Calculated properties

| Formula | Space group | System | Theory | Remark | Result |
|---|---|---|---|---|---|
| GaHg₂AgS₂Se₂ | Cm, monoclinic | - | HSE06 hybrid DFT | - | calculated energy band gap 0.7 eV |
| Sn₄AgCo₂ | R3̄m, rhombohedral | - | GGA-PBEsol | - | DOS within ~0.2 eV of E_F 0.533 states/eV per atom |
| (1 0 0)-oriented VAgRb₂Se₄ surface | Fddd, orthorhombic | 7.4 Å thick | HISS | doubtful | CBM depth below vacuum 4.2 eV |
| ZnIn2 | Fm-3m | Hg substituting for In, 1 in 16 | GGA-PBEsol | - | substitution energy -0.1 eV |
| Pb₄Mg₃S₇ | R3̄m, rhombohedral | neutral vacant magnesium site (site 1 of 2), 42-atom cell, μ_i = μ_i(pure element) | GGA-PBEsol | - | E_form 3.8 eV |
| HfTi3W4As8 | Cm | - | PET-OMAD-S (machine-learned potential) | - | bulk modulus B_0 147 GPa |
| Fe2NiTe2 | Ibam | sheet, 2 layers | rVV10 | - | electron work function 4.3 eV |
| (1 0 0)-oriented In₂Te surface | Cmcm, orthorhombic | 6.5 Å thick | HSE12s | - | DOS within ~0.2 eV of E_F 0.304 states/eV per atom |
| ordered Ga₀.₇₅Al₀.₂₅Sb | Pm, monoclinic | indium replacing aluminum, 1/4 substitution | vdW-DF-cx | doubtful: it includes the strain energy of another functional's geometry | substitution energy 0.2 eV |
| SnHfS₃Te | P3m1, trigonal | - | BEEF-vdW | doubtful | DOS within ~0.4 eV of E_F 0.327 states/eV per atom |
| Cs3BP2 | C2/c | (110) surface, 13.2 Å film | r2SCAN meta-GGA | - | specific surface energy 0.2 J/m2 |
| (0 0 1)-oriented alpha-TeVO₄ surface | P2₁/c, monoclinic | 18.1 Å thick | r2SCAN meta-GGA | - | IP 5.2 eV |
| CdPb₄SeS₂Te₂ | C2/m, monoclinic | - | r2SCAN meta-GGA | - | harmonic average of the effective mass of holes over crystal directions 0.273 m₀; ΔH_mix relative to Pb₄CdSe₃Te₂ (R3̄m) and Pb₄CdS₃Te₂ (R3̄m) 0.336 meV/atom |
| Ga₂V₂Nb | P4/mbm, tetragonal | neutral vacant gallium site, 30-atom supercell | r2SCAN meta-GGA | - | mean radial shift ⟨Δr⟩ of the defect's first neighbours (negative if inward) -0.046 Å; greatest distance moved by any host atom 0.128 Å |
| (0 1 0)-oriented ZnAuCaSr surface | Amm2, orthorhombic | 6.5 Å thick | GGA-PBEsol | - | specific surface energy 0.7 J/m2 |
| ordered Ga₀.₅Al₀.₅Bi | R3m, rhombohedral | neutral vacant bismuth site (next to 3 Al and 1 Ga), 28-atom supercell | DFT-LDA | - | DOS within ~0.4 eV of E_F 0.366 states/eV per atom |
| CuNiCo₄ | P6̄, hexagonal | manganese replacing copper, 1/6 substitution | r2SCAN meta-GGA | - | DOS within ~0.4 eV of E_F 0.781 states/eV per atom; electron spin polarization in an energy window around E_F -62.14 %; highest spin moment of any atom 3.243 μ_B |
| AgSr₂Ge₂ | C2/m, monoclinic | - | MACE-MPA-0 (machine-learned potential) | without LO-TO splitting | highest optical phonon frequency at Γ 209 cm^-1 |
| (1 1 0)-oriented Zn₂PtCo surface | Fm3̄m, cubic | 4.2 Å thick | HSE03 | - | calculated energy band gap 0.0 eV |
| Zn₂Mo₃N | P4₁32, cubic | oxygen replacing nitrogen, 1/4 substitution | HSE06 hybrid DFT | doubtful: it includes the strain energy of another functional's geometry | substitution energy -0.3 eV |
| (0 0 1)-oriented NiTi₂ surface | I4/mmm, tetragonal | 14.4 Å thick | r2SCAN+rVV10 | - | magnetic moment 0.5 μB per atom |
| SnGeSSe | Pmmn | - | PET-OMat-S (machine-learned potential) | - | volume 25 Å^3/atom |
| Cu₂AuPd₅ | I4/mmm, tetragonal | platinum replacing copper, 1/8 substitution | r2SCAN+rVV10 | - | DOS within ~0.4 eV of E_F 0.906 states/eV per atom |
| ScNaCs₂H₆ | - | (110) thin film, ca. 9 Å thick, outermost hydrogen exchanged for fluorine | GGA-PBEsol | - | IP 5.1 eV |
| ordered PtS₀.₅Se₁.₅ | P3m1, trigonal | neutral interstitial hydrogen, 24-atom cell, μ_i = μ_i(pure element) | MS2 | doubtful: it includes the strain energy of another functional's geometry | E_form 0.8 eV |
| B₂CSe | I4̄2d, tetragonal | - | DD-r2SCANH | - | median photon energy of the optical transitions 7.634 eV |
| (1 0 0)-oriented Al₂La₈Ge surface | C2/m, monoclinic | 8.8 Å thick | rMS-RPBEl | - | DOS within ~0.2 eV of E_F 1.164 states/eV per atom |
| AgAuS2 | C2/m | (010) surface, 3.6 Å film | r2SCAN meta-GGA | - | mean NN distance 2.299 Å; z_max − z_min of the slab's atomic positions 2.404 Å; shortest interatomic distance d_min 2.249 Å |
| Ga₂Ti₅N₃ | R3̄m, rhombohedral | - | WC | - | DOS within ~0.4 eV of E_F 0.469 states/eV per atom |
| Ga₅Ag₂Mg | Pbam, orthorhombic | zinc replacing gallium (site 2 of 3), 1/20 substitution | r2SCAN meta-GGA | doubtful: it includes the strain energy of another functional's geometry | substitution energy -0.1 eV |
| IrSr₅Ba₄ | I4/mmm, tetragonal | neutral vacant strontium site (14-fold site), 30-atom supercell | HSE06 hybrid DFT | - | DOS within ~0.4 eV of E_F 0.968 states/eV per atom |
| PbCaGeO₄ | Fdd2, orthorhombic | - | GGA-PBEsol | - | mean bond length at the Pb site for 6-fold coordination 2.562 Å |